Simulation summary

Q: What does mBEEF give for the (100) facet of Au1 Ga2 Sn1 Sr1 in Imm2 (8.7 Å thick)?
A: The E_vac − EF is 3.97 eV.

Task: estimate the optPBE-vdW result for the (110) facet of Hf4 Mg1 Zn5 in P4/mmm (6.9 Å thick).
Answer: E_vac − EF 4.23 eV

Task: estimate the r2SCAN result for the (001) facet of La1 Sn1 in Cmcm (11.0 Å thick).
Answer: E_vac − EF 3.14 eV

Task: estimate the PBEsol result for a (10-11) film of Pt2B (about 10 Å thick, with Pd for the outermost Pt).
Answer: E_vac − EF 5.09 eV

Q: What does PBEsol give for the (11-20) surface of Zr4SiC2P in P-6m2 (6.7 Å film)?
A: The E_vac − EF is 3.17 eV.

Task: estimate the HSE06 result for the (010) facet of Hf2 Si4 Ta3 in P21/c (10.2 Å thick).
Answer: E_vac − EF 3.67 eV

Task: estimate the HSE12s+SOC result for the (100) surface of Y4NbN5 in I4 (11.2 Å film).
Answer: E_vac − EF 2.04 eV

Q: What does HSE06 give for a (001) film of WMoIrAg (about 10 Å thick (on the ordered crystal's own axes), with Ta for the outermost Mo)?
A: The E_vac − EF is 3.67 eV.

Q: What does PBEsol give for the (100) facet of As4 Ga2 Mg1 Si1 in I-42m (14.4 Å thick)?
A: The E_vac − EF is 4.22 eV.

Task: estimate the PBEsol result for the (001) facet of Cr1 Ru2 in C2/m (18.1 Å thick).
Answer: E_vac − EF 4.97 eV

Task: estimate the LDA result for the (110) surface of Ti2Ni2AlBi in I-42d (6.2 Å film).
Answer: E_vac − EF 4.35 eV

Task: estimate the PBEsol result for the (100) facet of O4 Tm1 V1 in I41/amd (7.1 Å thick).
Answer: E_vac − EF 6.74 eV

Q: What does HSE06 give for the (110) facet of Sc3 Se2 Te2 in C2/m (11.1 Å thick)?
A: The E_vac − EF is 4.02 eV.

Q: What does HSE06 give for the (001) facet of Nb5 Pd1 Ru6 in Immm (12.7 Å thick)?
A: The E_vac − EF is 4.62 eV.

Q: What does HISS give for the (110) facet of Hf1 In4 Pd5 in P4/mmm (7.0 Å thick)?
A: The E_vac − EF is 4.46 eV.

Q: What does optB88-vdW give for an I-for-Te substitution (I_Te) (6-fold site) in a sheet of Bi3 Te4 (I doping level: 25%) (remark: doubtful)?
A: The E_vac − EF is 4.62 eV.

Task: estimate the PBEsol result for the (10-10) facet of B8 AlP (9.3 Å thick).
Answer: E_vac − EF 5.70 eV

Task: estimate the r²SCAN+SOC result for the (001) surface of Ta6RhPt5 in Immm (11.8 Å film).
Answer: E_vac − EF 4.52 eV

Q: What does PBEsol give for the (001) facet of La1 Pb1 in I41/amd (22.1 Å thick)?
A: The E_vac − EF is 2.99 eV.

Q: What does PBEsol give for the (101) facet of Ca1 Co2 Sn2 in I4/mmm (11.7 Å thick)?
A: The E_vac − EF is 4.11 eV.

Q: What does BEEF-vdW give for the (110) facet of Ag8 In3 in C2/m (11.2 Å thick)?
A: The E_vac − EF is 4.25 eV.

Task: estimate the SG4 result for the (10-10) surface of Y3NiSn5 in P-62m (6.6 Å film).
Answer: E_vac − EF 3.10 eV

Q: What does PBEsol give for the (010) surface of Ca3Pd4Sn2 in C2/m (4.5 Å film)?
A: The E_vac − EF is 2.75 eV.

Measurements on C1 Mo2 (phase not stated) find a work function of 4.74 eV.
Task: estimate the r2SCAN result for the (010) facet of C1 Mo2 in Pnnm (10.4 Å thick).
Answer: E_vac − EF 3.74 eV

Task: estimate the HSE06 result for the (110) facet of Ni2 Sc1 Zr1 in Fm-3m (8.9 Å thick).
Answer: E_vac − EF 3.48 eV

Task: estimate the HSE06 result for the (100) facet of Hf1 Nb1 Pd1 in P4/nmm (6.8 Å thick).
Answer: E_vac − EF 3.43 eV

Q: What does r2SCAN give for the (110) facet of Au1 Pt2 Zn3 in P4/mmm (8.0 Å thick)?
A: The E_vac − EF is 4.80 eV.

Task: estimate the PBEsol result for a (101) film of Ag6Al (about 9 Å thick ({771} on the underlying cubic axes), with Cu for the outermost Ag).
Answer: E_vac − EF 4.33 eV

Q: What does PBEsol give for the (10-10) surface of Y2ZrRh3 in P-3m1 (12.2 Å film)?
A: The E_vac − EF is 3.01 eV.

Task: estimate the BEEF-vdW result for the (11-20) surface of MgHf2C in R3m (9.8 Å film).
Answer: E_vac − EF 3.52 eV

Q: What does r²SCAN+SOC give for the (110) facet of Pt3 Ru1 Y4 in P4/mmm (7.3 Å thick)?
A: The E_vac − EF is 3.52 eV.

Q: What does HSE06 give for the (110) facet of Cr3 Si4 in I4/mmm (6.4 Å thick)?
A: The E_vac − EF is 4.41 eV.